When an O atom (bonded to 2 H, and to Zn of the surface; donating 2 H bonds to O) of intact adsorbed H2O on ZnO(0001) (wurtzite, hydroxylated, 5.6 bridging OH/nm²) (coverage = 0.92/nm2) is calculated with r2SCAN ΔSCF on r2SCAN+rVV10 geometries (remark: the slab has an unscreened polarization field; a bond of the surface opens), the final-state relaxation term in BE(O 1s) − BE(substrate O 1s) is 1.68 eV.
We ran r2SCAN on dissolved Ge in Pd2Si (P-62m) (rich limits set by the pure elements or spontaneous vacancies, ignoring other compounds) (remark: not checked against measurements) and found that its equilibrium activation energy for diffusion by the interstitial mechanism, relative to its most stable site (Pd-rich limit) is 5.23 eV and its equilibrium activation energy for diffusion by the interstitial mechanism, relative to its most stable site (Si-rich limit) is 3.17 eV.
We ran r2SCAN on cubic InAs (F4̄3m) (fully relaxed (111)[11̄0] shear deformation) and found that its d(In–As) of the most stretched bond at shear strain γ = 17.5% is 2.671 Å, its d(In–As) of the most stretched bond at shear strain γ = 21% is 2.681 Å, its d(In–As) of the most stretched bond at shear strain γ = 24.5% is 2.693 Å, its d(In–As) of the most stretched bond at shear strain γ = 28% is 2.706 Å, its d(In–As) of the most stretched bond at shear strain γ = 31.5% is 2.719 Å and its d(In–As) of the most stretched bond at shear strain γ = 35% is 2.732 Å.
We ran r2SCAN on interstitial H near the interface of HfO2/SiO2 on Si0.75Ge0.25(001) strained to Si (3.7 Å into the Si0.75Ge0.25 from interface 1, the upper (001) face of Si0.75Ge0.25 against SiO2, bonded to 2 Si at charge +1, bonded to 1 Si at charge -1, Fermi level at the VBM of Si0.75Ge0.25, against H2 molecules) (remark: one site in one model; not checked against measurements) and found that its E^f (q = +1) is 1.18 eV, its E^f (q = 0) is 1.44 eV and its E^f (q = -1) is 1.88 eV.